Computed values

## TiN(001)/a-HfO2/TiN(001) stack with 5.2 extra O atoms per nm², Ti atom (bonded to 6 N at 1.74 to 2.55 Å; bonded to the added N; 0.3 Å outside the electrode's outer plane) at N on O's site (2.1 Å into the amorphous HfO2 from the electrode's outer plane) in a stack
PBEsol ΔSCF on r²SCAN geometries results
remark: atoms' shifts narrowly missed their lab check; one small model of the interface; the stack has a lower, rebuilt form
core-level Ti 2p binding-energy shift (relative to the same atom without the defect): -0.77 eV
initial-state part of the Ti 2p shift (relative to the same atom without the defect): -1.01 eV
final-state (screening) part of the Ti 2p shift (relative to the same atom without the defect): 0.24 eV